First-principles data

Formula  Space group  Case  Method  Remark  Result
Co2Pt3Ni  P-3m1  (0001) surface, 12.9 Å film  r2SCAN  doubtful  near-EF spin polarization -60.39 %
(110)-oriented monoclinic Ag8In3 surface  C2/m  film thickness 7.4 Å  PBEsol  -  WF 4.36 eV
(101)-oriented tetragonal TiAu2 surface  I4/mmm  film thickness 6.3 Å  r2SCAN  -  mean NN distance 2.676 Å; vertical distance between the film's topmost and bottommost nuclei 5.412 Å; closest atom–atom distance 2.667 Å
monoclinic Pb7Se5Te2  C2/m  neutral V_Se (site 3 of 3), relative to the pure elements, supercell of 42 atoms  HSE06  doubtful: it includes the strain energy of another functional's geometry  defect formation enthalpy ΔHf 2.45 eV
(110)-oriented cubic MgAgCuIn surface  F-43m  film thickness 4.6 Å  TM  -  WF 4.10 eV
(0001)-oriented hexagonal Au2Ga2Sb surface  P63/mmc  film thickness 12.8 Å  HSE06  -  calculated energy gap 0.00 eV
Hg2Zn3S3Se2  R3m  I substituting for Se (site 1 of 2), 1 in 8  r²SCAN+SOC  doubtful: it includes the strain energy of another functional's geometry  substitutional energy 1.16 eV
monoclinic SrSnS2  P21/m  -  r2SCAN  -  compression modulus 43 GPa
Cu3Au-type VPt3  -  Ir_Pt, 1 of 24 replaced  r²SCAN+D3(BJ)-ATM  doubtful: it includes the strain energy of another functional's geometry  substitutional energy 0.21 eV
Co2N  P-31m  (11-20) surface, 4.6 Å film  PET-OMat-S (machine-learned potential)  -  surface energy σ 1.59 J/m²
rhombohedral Ta2W2Mo  R-3m  -  MACE-MPA-0 (machine-learned potential)  -  C44 117.8 GPa; VRH Poisson's ratio 0.346; longitudinal wave velocity of the polycrystalline aggregate 5.173 km s⁻¹; S-wave velocity of the polycrystalline material 2.512 km s⁻¹; Debye temperature from elastic wave velocities 328.2 K
(100)-oriented tetragonal Cs2TeCl4Br2 surface  I4/mmm  film thickness 11.3 Å  HSE06  -  mean NN distance 2.830 Å; vertical distance between the film's topmost and bottommost nuclei 11.25 Å; closest atom–atom distance 2.497 Å
monoclinic Pd3Te4  C2/m  -  SCAN+rVV10  -  density of states N(E) averaged over approximately EF ± 0.4 eV 0.412 states/eV per atom
hexagonal Hf2NiAsP  P63/mmc  Pt_Ni, 1 of 6 replaced  r2SCAN  -  lattice constant a 3.799 Å; c-axis lattice parameter 13.22 Å; doped-site bond distance d_avg, averaged over the 3 nearest neighbours 2.309 Å; ΔV/V (per-atom volumes) 1.742 %
monoclinic Sc2Hf3NbN6  C2/m  C_N (site 1 of 2), 1 of 18 replaced  HSE06  -  density of states N(E) averaged over approximately EF ± 0.4 eV 0.189 states/eV per atom
orthorhombic CaScInO4  Cmc21  -  HSE06  -  mean atomic volume 12.2 Å3/atom
MoCoNi2Si5  Imm2  (010) surface, 5.7 Å film  r2SCAN  -  surface energy σ 1.77 J/m²
monoclinic Ti5CuSb2  C2/c  -  SOGGA  -  density of states N(E) averaged over approximately EF ± 0.4 eV 1.185 states/eV per atom
monoclinic Mo2Cr3C2  C2/m  -  OFR2  -  density of states N(E) averaged over approximately EF ± 0.4 eV 0.698 states/eV per atom
MgRh4Zn3  R-3m  (11-20) surface, 4.2 Å film  N12  -  WF 4.21 eV
(10-11)-oriented trigonal CoAs2O6 surface  P-31m  film thickness 9.1 Å  HISS  not the ground state  largest single-site spin moment (m_max) 2.749 μB
tetragonal NbSiSe  P4/nmm  ultrathin sheet, N = 2 layers  LDA  -  density of states N(E) averaged over approximately EF ± 0.2 eV 0.439 states/eV per atom
trigonal Sr3Pt  P312  La_Sr, 1 of 18 replaced  HSE06  -  density of states N(E) averaged over approximately EF ± 0.4 eV 0.566 states/eV per atom
InAu2Bi  Pm  neutral In vacancy, 24-atom cell, from the pure elements  r2SCAN  -  defect formation enthalpy ΔHf 1.00 eV